Calculated properties

roubaultite (Cu2U3O8(CO3)2(OH)2·4H2O) by r²SCAN+rVV10 -> shear modulus 24.6 GPa, Young's modulus 63.1 GPa, Poisson ratio 0.28, density 4.84 g/cm³, hydrostatic bulk modulus 44.1 GPa, universal anisotropy index 2.9 [experiment: density 4.71 g/cm³ (roubaultite, calculated from X-ray cell)]
AgTaS2 (silver tantalum sulfide) (space group P63/mmc) by r²SCAN -> volume 18.9 Å³/atom
BaCl2·H2O (space group Pnma) by r²SCAN -> electron effective mass 0.46 m_e
intermetallic BaIn4 (space group I4/mmm) by r²SCAN -> interband ε2 (0.5 eV) 47, interband ε2 (0.75 eV) 28, interband ε2 (1 eV) 25, interband ε2 (1.25 eV) 28, interband ε2 (1.5 eV) 28, interband ε2 (2 eV) 26